Computed values

Formula & Space group & System & Functional & Calculated min. direct gap [eV] \\
\hline
Zr2Rh2BiSb & R3m & - & HSE06@PBE & 1.930 \\
BNbO4 & I41/amd & (110) surface, 6.6 Å film & GGA-PBEsol & 2.854 \\